Crystal & Space group & Method & Shortest Li–N distance [Å] & Shortest Hf–N distance [Å] & Shortest Y–N distance [Å] \\
\hline
LiYHf$_{2}$N$_{4}$ & #63 & r²SCAN & 1.87 & 2.16 & 2.34 \\